{"formula": "amorphous InGaZnO4 of low density (5.24 g/cm³)", "case": "O atom (bonded to 1 In and 3 Zn; 3.66 Å from the defect) at an O vacancy holding one H (charge -1; as H on metal; the missing O was bonded to 1 In, 1 Ga and 1 Zn; nearest metals Zn at 1.5 Å, Ga at 1.9 Å, In at 2.2 Å, Zn at 2.7 Å and In at 3.1 Å)", "xc": "HSE06 on r2SCAN geometries", "remark": "such values missed their lab check; a learned potential made the glass; metals trap two of the electrons, and in HSE06 such forms are almost never as stable as charge +1", "¹⁷O quadrupolar coupling constant C_Q [MHz]": 2.66}